{"compound": "BeHg₂SeTe₂", "space_group": "No. 119", "method": "SevenNet-l3i5 (machine-learned potential)", "energy of formation [eV/atom]": -0.23}
{"compound": "ordered Ge₁.₅Si₁.₅N₄", "space_group": "No. 6", "method": "PW91", "remark": "doubtful: it includes the strain energy of another functional's geometry", "energy of formation [eV/atom]": -0.60}
{"compound": "ordered Ga₁.₅Al₀.₅O₃", "space_group": "No. 155", "system": "R32 configuration, 50% heteroatomic pairs", "method": "GGA-PBE", "energy of formation [eV/atom]": -2.10}
{"compound": "InGa2AlP4", "space_group": "Pm", "method": "LDA", "energy of formation [eV/atom]": -0.39}
{"compound": "LaH₂F", "space_group": "No. 123", "method": "PET-MAD-S 1.6 (machine-learned potential)", "energy of formation [eV/atom]": -1.63}
{"compound": "GeSi₃C₃Sn", "space_group": "No. 156", "method": "WC", "remark": "doubtful: it includes the strain energy of another functional's geometry", "energy of formation [eV/atom]": 0.40}
{"compound": "SnZnSeTe", "space_group": "No. 187", "method": "r2SCAN+D3(BJ)", "energy of formation [eV/atom]": -0.23}
{"compound": "VTi₃HfN₅", "space_group": "No. 160", "method": "r²SCAN", "remark": "doubtful: it includes the strain energy of another functional's geometry", "energy of formation [eV/atom]": -1.79}